First-principles data

When a surface Hf atom (bonded to 5 O and 2 F, and to O of the adsorbate; 1.3 Å below the adsorbate-free surface's top heavy atom) beside intact adsorbed H2O2 on fluorinated m-HfO2(001) with 7.6 bridging F/nm² (coverage 0.95 per nm²) is calculated with HSE06 ΔSCF on r2SCAN+rVV10 geometries (remark: its lab check passed, but had no case like this; one of several forms of this termination; the surface is metastable, as it has a lower form; less sure for a transition metal in a compound), the Hf 4f7/2 BE shift from the substrate signal is 0.55 eV.